Calculated properties

- NiTiZr$_{2}$ [P4/mmm]: SOGGA (remark: without LO-TO splitting) ω$_{max}$(Γ) 254 cm^-1
- GeNiTi [Pnma], -1.5% biaxial strain in the (001) plane: DFT (PBEsol) frequency of the lowest Γ-point optical mode (negative values denote imaginary frequencies) 114.1 cm^-1
- N$_{4}$RuW$_{3}$ [P3m1]: hybrid DFT (HSE06) theoretical band gap 0.00 eV
- ScGaAl2N4 [Cm], -3% uniaxial strain along [001]: DFT (r2SCAN) energy relative to the unstrained structure 7.525 meV/atom, σ$_{uniaxial}$ (tensile > 0) -6.689 GPa
- Al$_{2}$GaIn$_{2}$N$_{5}$ [R3m]: PET-MAD-S 1.6 (machine-learned potential) V/N 12.6 Å³ per atom
- BiKO$_{6}$Sn$_{2}$ [P4mm]: DFT (r2SCAN) (remark: without LO-TO splitting) ω$_{max}$(Γ) 758 cm^-1
- CaO$_{3}$Sn [R$\bar{3}$], +1% biaxial strain in the (0001) plane: hybrid DFT (HSE06) theoretical smallest valence-to-conduction band gap at the same k-point 4.895 eV
- GeSSc$_{2}$ [R$\bar{3}$m]: DFT (PBEsol) V/N 18.6 Å³ per atom
- BaZnO2 [P3121], -3% uniaxial strain along [1-100], other dimensions held: hybrid DFT (HSE06) theoretical smallest valence-to-conduction band gap at the same k-point 4.045 eV, energy relative to the unstrained structure 6.932 meV/atom, σ$_{uniaxial}$ (tensile > 0) -4.493 GPa
- O$_{3}$Sn$_{2}$ [R$\bar{3}$], +2.4% biaxial strain in the (0001) plane: ωB97X theoretical band gap 7.35 eV
- Br$_{4}$Cl$_{2}$InSr$_{2}$Tl [Pm]: vdW-DF3-opt1 theoretical band gap 2.74 eV
- SnGe3 [R3m]: optB86b-vdW D(E) averaged from about 0.2 eV below to about 0.2 eV above E$_{F}$ 0.078 states/eV per atom
- Bi$_{2}$O$_{2}$S [P$\bar{3}$m1], +2% biaxial strain in the (0001) plane: DD-r2SCANH theoretical band gap 2.33 eV
- Na2GeMoN4 [I-4]: DFT (r2SCAN) (remark: without LO-TO splitting) ω$_{max}$(Γ) 974 cm^-1
- Ga4P2AsSb [P3m1]: DFT (PBEsol) ΔE$_{f}$ -0.25 eV atom⁻¹
- Bi$_{3}$Br$_{4}$S$_{4}$Sb [P1], +2.4% biaxial strain in the (100) plane: HSE06+D3(BJ) theoretical band gap 1.95 eV